Computed values

TaWMoP₃ [Cm, #8] by HSE06 → computed band gap 0.00 eV
H₄SnN₂F₂ [C2/m, #12] by RS-DDH → computed band gap 6.41 eV
CsRb₃Sr₂Ca₂As₄ [Fmm2, #42], under an applied pressure of 0.5 GPa by HSE06 → computed band gap 1.78 eV
CsNaZn₂P₂ [P-3m1, #164] by mBJ → computed band gap 1.42 eV
MgCu2Zn [P4/mmm] by WC → computed band gap 0.00 eV
PdGeS₄ [P-1, #2] by DSH → computed band gap 1.14 eV
Ga₄Te₃Se₃ [P1, #1], under an applied pressure of 2 GPa by PBEsol → computed band gap 0.95 eV
Ni5Al3 [Cmmm], +2% biaxial strain in the (100) plane, other dimensions held by r2SCAN+rVV10 → computed band gap 0.00 eV
MoZr2Se3Te3 [Cm] by BEEF-vdW (remark: not the ground state) → computed band gap 0.00 eV
Cd₅Se₂Te₃ [R3m, #160] by HSE06 → computed band gap 1.04 eV; vs expt.: CdSe0.4Te0.6 (alloy): band gap 1.32 eV (minimum of gap versus composition)
alpha-germanium monotelluride [R3m, #160], under an applied pressure of 1.5 GPa by PBE0 → computed band gap 1.27 eV; vs expt.: GeTe (R3m) at ambient pressure: optical gap 0.8 eV (crystalline, approximate absorption edge, probably Burstein-shifted above the true gap)
SrAg₂PbCl₆ [R-3, #148], uniaxially strained by +1.5% along [1-100] by HSE06 (remark: doubtful: the k-points may have missed a band edge, or a crossing of bands) → computed band gap 4.62 eV